crystal; symmetry; system; theory; remark; result
Bi2 Ge1 Se1 Te3; -; ultrathin sheet; PBEsol; -; "mean distance to the nearest neighbour 2.966 Å; height between the outermost atoms 10.83 Å; lattice constant a 4.203 Å; mean distance from the Bi site to its 6 nearest neighbours 3.045 Å"
ordered PdSe0.75S1.25; R3; ε_biax = +2% in the (10-10) plane; PBEsol; doubtful: the average over energy may be far from the value at the Fermi level itself, and can even change the other way; density of states within about 0.4 eV of the Fermi level 0.573 states/eV per atom
O2 Pb1 Se1 Ti1; Pmm2; using the PbTiO2S cell parameters; rev-vdW-DF2; -; "mean distance to the nearest neighbour 2.149 Å; mean distance from the Se site to its 4 nearest neighbours 2.671 Å"
In3P2Sb; Imm2; -; r2SCAN; -; formation energy -0.30 eV per atom
Ac2 Sn1 Zn1; Fm-3m; -; PET-OMat-S (machine-learned potential); -; formation energy -0.45 eV per atom
Ba2 F12 Ta1 Y1; C222; uniaxially strained by -1% along [010]; AM05; doubtful; hole mass (harmonic mean over directions) 6.138 m_e
Al1 Fe1; Pm-3m; -; PBE; -; net magnetic moment 0.35 μB per atom
Hf1 O3 Sr1; P4mm; -; AM05; doubtful; hole mass (harmonic mean over directions) 1.322 m_e
Cd4 Cl1 I1 P6; C2; +1.6% biaxial strain parallel to (010), zero out-of-plane strain; GLLB-SC; -; mean electron effective mass 0.34 electron masses
Al2 As1 In4 P5; Pmm2; -; HSE06; -; theoretical smallest direct gap 1.964 eV
Eu3 Fe1 O1; Pm-3m; ε_biax = -3% in the (110) plane; PBEsol; -; largest spin moment on one atom 6.641 μB
Co1 Mn1 Ni3 Pd3; P-4m2; -; SevenNet-l3i5 (machine-learned potential); -; "shear modulus (Hill average) 65.68 GPa; Young's modulus (Hill average) 175.4 GPa; elastic constant C11 228.4 GPa; elastic constant C12 146.0 GPa; elastic constant C13 154.0 GPa; elastic constant C33 238.8 GPa"
ordered Sn0.375Ge0.625; Pm; -; r2SCAN; -; "shortest distance from Sn to its first shell of neighbours 2.608 Å; longest distance from Sn to its first shell of neighbours 2.798 Å"
Co2 Fe1 Pt1; P2/m; -; PBEsol; -; "lattice constant a 4.413 Å; lattice constant b 2.611 Å; lattice constant c 4.448 Å; density 12.64 g/cm³; mean distance to the nearest neighbour 2.564 Å; β of the conventional cell 109.1 °"
AlCu; R-3m; -; PBEsol; -; lowest optical phonon at the zone centre (negative if imaginary) 172.1 cm⁻¹
Hg1 O1; P63mc; -; PBEsol+D3(BJ); "doubtful: it relaxed to a cell whose proportions differ from the given one's by over 8%; without LO-TO splitting"; highest zone-center phonon frequency 307 cm⁻¹
Ag3 Ni3 Sn2; Pm; -; PBEsol; -; density of states within about 0.2 eV of the Fermi level 0.476 states/eV per atom
Mg2ZnO3; P-6m2; +2.4% uniaxial strain along [1-100], other dimensions held; GLLB-SC; -; theoretical band gap 3.79 eV
Ta2NbN3; P-6; -; PBE; -; "lattice constant a 5.235 Å; lattice constant c 2.922 Å; density 11.90 g/cm³; mean distance to the nearest neighbour 2.090 Å; shortest distance from Ta to its first shell of neighbours 2.046 Å; longest distance from Ta to its first shell of neighbours 2.169 Å"
ordered Mg0.75Hg0.25Te; R3m; -; PBE; -; mean electron effective mass 0.09 electron masses
Nb1 Rb3 Se4; I-42m; -; PBE; -; "density 2.945 g/cm³; mean distance to the nearest neighbour 2.796 Å; lattice constant a 7.381 Å; lattice constant c 13.77 Å; mean distance from the Nb site to its 4 nearest neighbours 2.417 Å"
cubic SrTiO3; Pm-3m; +1.5% shear strain between [110] and [001]; PBEsol; -; "energy relative to the unstrained cell 0.929 meV/atom; shear stress 1.710 GPa"
Li7 O6 Ta1; R3; uniaxially strained by -1.5% along [1-100]; PBEsol; doubtful; mean electron effective mass 2.40 electron masses
C2 Hf1 Nb2 Si1; P3m1; -; r2SCAN; -; density of states within about 0.2 eV of the Fermi level 0.404 states/eV per atom